Computed values

Q: What does rVV10 give for C6H4ClN3 (P-1) (at 0.5 gigapascals) (remark: doubtful)?
A: The directional harmonic mean hole mass ⟨1/mh*⟩⁻¹ is 4.273 mₑ.

Task: estimate the PBEsol result for Fe14CoNi (I4/mmm) ((001) plane strained biaxially by -1%).
Answer: magnetic moment per atom 2.19 Bohr magnetons per atom

Q: What does HSE06 give for TiIrO4 (P-421m)?
A: The calculated band gap Eg is 0.00 eV.

Task: estimate the mTASK result for C31H27NO (P1) ((100) plane strained biaxially by -1.2%).
Answer: calculated band gap Eg 2.53 eV

Q: What does LDA give for Sc4AuAg2Al (R-3m) (remark: doubtful: it includes the strain energy of another functional's geometry)?
A: The heat of formation is -0.49 eV atom⁻¹.

Q: What does PBEsol give for Sc2Al3InN6 (P1)?
A: The heat of formation is -1.27 eV atom⁻¹.

Q: What does HSE06 give for NbW2Mo8 (C2/m) ((010) plane strained biaxially by -1.6%)?
A: The average DOS within approximately ±0.4 eV of the Fermi level is 0.398 states/eV per atom, the energy difference ΔE with respect to the unstrained lattice is 15.32 meV/atom and the ⟨σ∥⟩ (tension positive) is -9.992 GPa.

Task: estimate the HSE06 result for Sr2CaRuO6 (I4/m) ((001) plane strained biaxially by -0.8%) (remark: doubtful).
Answer: calculated band gap Eg 0.65 eV

Task: estimate the SevenNet-0 (machine-learned potential) result for Cd3HgS4 (R3m) ((11-20) plane strained biaxially by +2%).
Answer: V/N 27.0 Å³ per atom

Q: What does r2SCAN give for MgHf2Pt4Zn (R-3m)?
A: The length of lattice vector a is 4.552 Å, the unit cell dimension c is 22.26 Å, the crystallographic density Dx is 15.30 g/cm^3, the mean nearest-neighbor separation is 2.770 Å, the shortest Mg nearest-neighbour distance is 2.766 Å and the longest Mg bond length in the first coordination shell is 2.787 Å.

Task: estimate the r2SCAN result for LiYbO2 (R-3m).
Answer: conduction-band effective mass 0.78 mₑ

Q: What does MS-PBEl give for Sr6Pt2Au (P-31m) ((0001) plane strained biaxially by +2.4%)?
A: The V/N is 41.2 Å³ per atom.